| Formula | Space group | System | Method | Result |
|---|---|---|---|---|
| tetragonal TiNb₅W₂Al₄ | I4mm | +2.4% shear deformation between [110] and [001] | DFT-HSE06 | N(E) within ~0.4 eV of EF 0.525 states/eV per atom; energy difference ΔE with respect to the unstrained lattice 2.040 meV atom⁻¹; shear stress τ 1.744 GPa |
| tetragonal IrRhIn₂ | P4/mmm | - | DFT-HSE06 | N(E) within ~0.4 eV of EF 0.302 states/eV per atom; ω_max(Γ) of the simulation cell 207.0 1/cm; E_mix (ref. RhIn and IrIn, both Pm-3m) -11.01 meV atom⁻¹ |
| Hf2PdPt5 | I4/mmm | - | DFT-PBEsol | N(E) within ~0.4 eV of EF 0.151 states/eV per atom; Voigt–Reuss–Hill shear modulus 120.8 GPa; modulus of elasticity (Hill average) 312.1 GPa; ω_max(Γ) of the simulation cell 204.8 1/cm; E_mix (ref. HfPd₃ and HfPt₃, both Pm-3m) -13.48 meV atom⁻¹; Poisson's ratio (Voigt–Reuss–Hill average) 0.292 |
| orthorhombic Ti₆HfNb₂In₃ | Cmmm | +2.4% equibiaxial strain in (001), other strain components zero | HSE12+SOC | N(E) within ~0.4 eV of EF 0.615 states/eV per atom; energy difference ΔE with respect to the unstrained lattice 18.27 meV atom⁻¹; average of the two in-plane principal stresses (tension taken as positive) 6.226 GPa |
| orthorhombic Pd₄SiGe | Imma | - | WC | N(E) within ~0.4 eV of EF 0.199 states/eV per atom |
| TaPt2Se5Te | Cm | - | rVV10 | N(E) within ~0.4 eV of EF 0.378 states/eV per atom; Voigt–Reuss–Hill shear modulus 23.30 GPa; modulus of elasticity (Hill average) 59.52 GPa; Poisson's ratio (Voigt–Reuss–Hill average) 0.277; polycrystalline P-wave velocity 2.965 km s⁻¹; speed of sound (shear waves, polycrystal) 1.646 km s⁻¹ |
| NbSnS4 | P2/m | - | rVV10 | N(E) within ~0.4 eV of EF 0.368 states/eV per atom; ω_max(Γ) of the simulation cell 320.2 1/cm |
| tetragonal La₈AgAuAl₂ | I4/mmm | - | r2SCAN+SOC | N(E) within ~0.4 eV of EF 0.972 states/eV per atom |